Simulation summary

Compound, Method, Remark, κAF at room temperature [W/(m K)], Thermal diffusivity α at room temperature [mm²/s]
amorphous Zr53Hf40La7 oxynitride with 50% N, r²SCAN+rVV10, a learned potential made the glass; this method failed its lab check; its conductivities tend to be low, 0.859, 0.357
"amorphous gallium tin hafnium oxide (Sn/(Ga+Sn+Hf) = 0.29, Hf/(Ga+Sn+Hf) = 0.1)", r²SCAN+rVV10, a learned potential made the glass; this method failed its lab check; its conductivities tend to be low, 0.845, 0.331
"amorphous hafnium titanium silicon yttrium oxide (Ti/(Hf+Ti+Si+Y) = 0.21, Si/(Hf+Ti+Si+Y) = 0.11, Y/(Hf+Ti+Si+Y) = 0.1)", r²SCAN+rVV10, a learned potential made the glass; this method failed its lab check; its conductivities tend to be low, 0.807, 0.327
amorphous Ti62Hf24Lu14 oxide, r²SCAN+rVV10, a learned potential made the glass; this method failed its lab check; its conductivities tend to be low, 0.962, 0.363
"amorphous silicon aluminum zirconium oxide (Al/(Si+Al+Zr) = 0.29, Zr/(Si+Al+Zr) = 0.21)", r²SCAN+rVV10, a learned potential made the glass; this method failed its lab check; its conductivities tend to be low, 0.888, 0.436
"a-Si-C-H-O (19 at.% C, 16 at.% H and 7 at.% O, balance Si, mass density 2.481 g cm⁻³)", r²SCAN+rVV10, a learned potential made the glass; this method failed its lab check; its conductivities tend to be low, 0.756, 0.394
"a-HfLaON (28 at.% Hf, 9.8 at.% La, 45.4 at.% O and 16.8 at.% N)", r²SCAN+rVV10, a learned potential made the glass; this method failed its lab check; its conductivities tend to be low, 0.769, 0.329
amorphous Ti50Al30Hf20 oxide, r²SCAN+rVV10, a learned potential made the glass; this method failed its lab check; its conductivities tend to be low, 1.10, 0.420
amorphous Sb33Ge30S37, r²SCAN+rVV10, a learned potential made the glass; this method failed its lab check; its conductivities tend to be low, 0.181, 0.125
"amorphous indium silicon magnesium zinc oxide (Si/(In+Si+Mg+Zn) = 0.3, Mg/(In+Si+Mg+Zn) = 0.14, Zn/(In+Si+Mg+Zn) = 0.14)", r²SCAN+rVV10, a learned potential made the glass; this method failed its lab check; its conductivities tend to be low, 0.679, 0.290
"a-ZrBaON (34.8 at.% Zr, 3.9 at.% Ba, 36.8 at.% O and 24.5 at.% N)", r²SCAN+rVV10, a learned potential made the glass; this method failed its lab check; its conductivities tend to be low, 0.896, 0.390
"amorphous hafnium yttrium aluminum oxide (Y/(Hf+Y+Al) = 0.31, Al/(Hf+Y+Al) = 0.25)", r²SCAN+rVV10, a learned potential made the glass; this method failed its lab check; its conductivities tend to be low, 0.842, 0.344